ωB97M-V/C-PCM//B3LYP-D4 gives the aqueous Si(SiH$_3$)F$_2$-H + HF$_2$⁻ reaction (Si-H cleavage, Si cluster model) (plus 3 explicit H2O, etchant conc. 1 M, proceeding associatively) (remark: this method missed its lab check) a reactant-complex free energy at 25 °C, referenced to the free reactants of 15.6 kJ/mol, a ΔG‡(TS1) vs. separated reactants (Si–F formation, 25 °C) of 16.9 kJ/mol, a relative Gibbs energy of intermediate 1 (adduct, 25 °C, separated reactants = 0) of -0.3 kJ/mol, a free energy of the Si–F bond-forming/H-transfer transition state TS2 at 25 °C relative to the reactants at infinite separation of 31.2 kJ/mol, a relative Gibbs energy of the adduct INT2 (25 °C, separated reactants as zero) of 34.1 kJ/mol and a Gibbs energy of the third transition state relative to the separated reactants (Si-H breaks and H transfer, 25 °C) of 36.2 kJ/mol.